First-principles data

crystal  space group  system  method  calculated smallest direct gap [eV]
trigonal ZnCd3S2Te2  P3m1  (11-20) surface plane, film 6.4 angstroms in thickness  N12-SX  2.658
InGa2AlP4  P3m1  -  HSE06  1.852
hexagonal AuKCl2  P63/mmc  -  r2SCAN  3.949
tetragonal WAg2Se4  I-42m  freestanding sheet, 1-layer-thick film  vdW-DF3-opt1  1.333